First-principles data

At the PBEsol on HSE06 geometries level, the silicon–vacancy complex (Si(Ga)–V(In)) in InGaZnO4 (IGZO) (space group P2/m) (Ga and Zn ordered in rows, charge -1, spin 1/2, on the In site with 6 O at a mean 2.19 Å, about C1 symmetry, nucleus: Si with 4 O at 1.62 to 1.68 Å, part of the defect, 3.82 Å from the atom with the most spin) (remark: the isotropic part lacks core polarization) shows an isotropic HFCC of ²⁹Si of 0.33 MHz and a b(²⁹Si) (A∥ = a + 2b) of -0.17 MHz.
According to HSE06 hybrid DFT, ZrIrSn (space group P-62m) (r2SCAN-optimized geometry) has a vF (Fermi-surface average) of 7.68 ×10⁵ m/s.
According to RPBE ΔSCF on r2SCAN+rVV10 geometries, an O atom (bonded to C, and to Mo of the surface) of intact adsorbed Mo(CO)6 on bare Mo(110) (coverage 0.89 per nm²) (remark: not checked against measurements; partly dissociated, with a bond stretched by over 18%) has an O 1s XPS chemical shift (work function of the adsorbate-free surface added) from O bound to C in gas-phase molybdenum hexacarbonyl of -4.06 eV.
At the r2SCAN+rVV10 level, the reaction [C6H17N2Si]* + HfCl4 → Cl* + [C6H17N2Si]HfCl3* at a full inhibitor layer of bis(dimethylamino)dimethylsilane (bound by SiMe2(NMe2)2 → SiC6H17N2* + ½ H2; 0.7 per nm²) on clean Co(0001) (cell footprint 1.47 nm²) (remark: not checked against measurements; other bonds change too) shows a reaction energy with the products still adsorbed, referenced to the separated reactants of -1.68 eV.
At the harmonic transition-state theory on r2SCAN+rVV10//rev-vdW-DF2 level, the dissociation of adsorbed MoNI2 into adsorbed MoI2 and N on Mo/N-terminated β-Mo2N(001) (remark: the same calculation in rev-vdW-DF2 missed its lab check on barriers; only an estimate, as no saddle converged) shows a log10 of the forward rate coefficient in s⁻¹ at 200 °C of -0.6, a log10 of the forward rate coefficient in s⁻¹ at 300 °C of 1.5 and a log10 of the forward rate coefficient in s⁻¹ at 400 °C of 3.1.
At the optB88-vdW//rev-vdW-DF2 level, CH2C(CH2)N_ads → CH2C(CH)N_ads + H_ads on silicon-terminated TaSi2(10-12) (remark: the same calculation in rev-vdW-DF2 missed its lab check; the surface itself rearranges) shows an Ea from the adsorbed reactant of 0.93 eV.
At the HISS level, interstitial H in amorphous In-Ga-Zn-O with an In:Ga:Zn atomic ratio of 3:1:2 (168-atom supercell, sample 5) (remark: a learned potential made the glass; not checked against measurements) shows a depth of the (+1/-1) level below the conduction band edge with each charge state at its most stable site and only the hydride counted at -1 of -0.72 eV and a (+1/-1) charge transition level below the conduction band minimum, between the most stable site of each charge state of -0.65 eV.
According to optB88-vdW on rev-vdW-DF2 geometries, an ordered monolayer of the phosphonic acid C8H19O3P (R-PO(OH)2 → RPO3H* + H*, R = octyl, H* on a surface anion) on bare (101) surface of anatase TiO2 (2.58 molecules/nm², 1 per cell) (remark: this kind of calculation missed its lab check; such changes were mostly too negative) has a ΔΦ (vacuum level shift, no band bending) of -1.35 eV.
According to LAK on r2SCAN geometries, 3C-SiC:Al (F-43m, [Al] = 1.5×10²¹ cm⁻³, 3.12% of Si sites) (periodic neutral impurities, r2SCAN lattice of the undoped host, spin-orbit coupling neglected) (remark: not checked against measurements) has a depth of EF below the valence-band edge for rigid undoped-host bands with the same hole count of 0.163 eV and a DOS at the Fermi level in the rigid-band approximation (undoped host, same hole density) of 1.3e+22 per eV per cm³.
According to HSE06-D3(BJ)//r2SCAN+rVV10 with a ωB97M-V cluster correction, the reaction SnH4(g) → SnH3* + H* (dissociative adsorption) at the two atoms of one dimer (bare Si and bare Si) on (001)-oriented Si with an otherwise Cl-saturated 2×1 surface reconstruction (calculated in a cell of 2.36 square nanometers) (remark: r2SCAN+rVV10 missed its lab check on barriers) has an intrinsic activation energy (adsorbed state to transition state) of 0.04 eV, a transition-state energy relative to the separated reactants of -0.92 eV and a reverse barrier of 1.89 eV.
At the transition-state theory on rev-vdW-DF2//r2SCAN+rVV10 level, the reaction O-H* + Mo(NtBu)2(NMe2)2 → O-Mo(NtBu)2(NMe2)* + HNMe2 (Mo(NtBu)2(NMe2)2 = bis(tert-butylimido)bis(dimethylamido)molybdenum) at a full inhibitor layer of butylphosphonic acid (bound by BuPO3H2 + OH* → PC4H10O3* + H2O; 3.4 per nm²), less one molecule per cell, on amorphous SiO2 with 4.1 OH per 100 Å² of surface (1.45 nm² slab cell, gas phase at 10 Pa) (remark: not checked against measurements; a lower path may exist; one patch of a glass that a learned potential made; the slab has a lower form; with estimated vibrations) shows a log10 of the forward rate constant from the adsorbed state (s⁻¹) at 250 °C of -3.0.
According to rev-vdW-DF2, gaseous Sn(C5H10NO2)4 (C5H10NO2 has SMILES CCN(CC)C(=O)[O-]) (from the crystal with space group C2/c, 2 formula units per primitive cell) has a μ of 0.02 D and a ⟨Sn–O⟩ of 2.216 Å.
According to B2GP-PLYP-D3(BJ)//ωB97X-D3(BJ), dissociative attachment of a free electron to an isolated LaBr molecule to form La⁻ and Br (remark: not checked against measurements; includes a large, rough spin-orbit shift; a ground state's spin is unsure; an atom's spin-orbit lowering may be too small) has a 0 K thermochemical limit for the reaction of 4.31 eV.
According to transition-state theory on PBE0-D3(BJ), the gas-phase reaction Hf(tBu)(OMe)3 → HfH(OMe)3 + Me2C=CH2 (remark: not checked against measurements) has a log10 k∞ (s⁻¹) at 200 °C of -3.3, a log10 k∞ (s⁻¹) at 300 °C of -0.4 and a log10 k∞ (s⁻¹) at 400 °C of 1.7.
According to ωB97M-V//ωB97X-D3(BJ), the CHF2⁻ + OCH3 channel of dissociative attachment to CHF2OCH3 in the gas phase (parent molecule: difluoromethyl methyl ether) (remark: not checked against measurements) has a 0 K thermochemical limit for the reaction of 3.53 eV.
At the B2GP-PLYP-D3(BJ)//ωB97X-D3(BJ) level, gaseous GaH3(PMe3) (name: trihydrido(trimethylphosphine)gallium) (remark: not checked against measurements) shows a vertical IP of 9.45 eV and an IP_ad (cation is a complex of weakly interacting fragments) of 7.45 eV.
At the optB88-vdW//rev-vdW-DF2 level, CH2CH on Si-terminated Mo5Si3(110) (remark: the same calculation in rev-vdW-DF2 missed its lab check) shows a formation energy relative to CH4(g) and H2(g) of 1.60 eV.
According to rev-vdW-DF2, CH3CH2CH2* -> CH3CHCH2* + H* on PtSi(011) with Si termination, in the b < a < c setting (remark: this method missed its lab check) has an Ea from the adsorbed reactant of 1.28 eV.
At the r2SCAN meta-GGA level, an In atom (bonded to 6 O; 3.96 Å from the defect) at interstitial H (charge +1; as a hydroxyl; nearest metals In at 2.6 Å, Zn at 2.6 Å, In at 2.7 Å, In at 3.1 Å and In at 3.2 Å) in amorphous In-Zn-O with In:Zn = 2:1 (remark: not checked against measurements; a learned potential made the glass; includes a lasting rearrangement of the glass; without the cell's charged background, about 0.2 eV higher per unit of positive charge; with the core hole its sign may differ) shows an In 1s binding energy shift in the initial-state approximation, relative to the In mean in the pristine film of 0.16 eV and an initial-state ΔBE(In 1s) vs. the same atom without the defect of 0.19 eV.
At the RPBE at r2SCAN's lattice level, the fluorine–phosphorus complex (F(C)–P(C)) in 4H-silicon carbide (space group P6_3mc) (4H polytype, charge +1, C1 symmetry, atom: the defect's F, with 1 Si as neighbours) shows a highest local vibrational mode (LVM) frequency with only this atom allowed to move of 465 cm⁻¹.
According to PBE0-D3(BJ)/SMD//B3LYP-D4, the aqueous cleavage of the Si-Ge bond of SiH(GeH3)2-GeH3 (a cluster model of SiGe) by OH⁻ (3 further explicit waters, etchant at 1 mol/L, associative path) (remark: this method missed its lab check; the change with temperature is unreliable; ωB97M-V's barriers for Ge and SiGe are far above those from measured etch rates) has a decadic logarithm of the Eyring–Polanyi rate per bond in s⁻¹ at 80 °C with etchant at 1 mol dm⁻³ of 2.2.
At the r2SCAN meta-GGA level, Ta2C (tantalum hemicarbide) (space group P-3m1) shows an average Bader atomic charge, Ta of 1.00 e and an average Bader atomic charge, C of -2.01 e.
According to RPBE, TiN (space group Fm-3m) (in compression along [100], other stresses relaxed) (remark: past the first instability in r2SCAN) has a σ_true (compression positive) at compressive strain ε = 26% of 474.3 GPa, a σ_true (compression positive) at compressive strain ε = 28% of 507.8 GPa and a σ_true (compression positive) at compressive strain ε = 30% of 520.3 GPa.
According to RPBE, Nb on Ti's site next to a vacancy of Ti in C54 TiSi2 (space group Fddd) (in the lowest form on its migration path) (remark: a rival form or path lies close; not checked against measurements) has a lowest principal elastic dipole moment (positive sign: defect expands the lattice) of -3.7 eV, an intermediate principal elastic dipole component (sign convention: positive = expansive) of -1.1 eV and a P1 (elastic dipole principal values ordered P1 ≥ P2 ≥ P3, positive for dilatation of the crystal) of -0.9 eV.